First-principles data

When the neutral point defect v_{In} (site 2 of 6) in In₃AlAs₄ (Cm) (supercell of 48 atoms) is calculated with GGA-PBEsol (remark: doubtful: it relaxed to a cell whose proportions differ from the given one's by over 8%), the calculated occupied-unoccupied gap is 0.000 eV.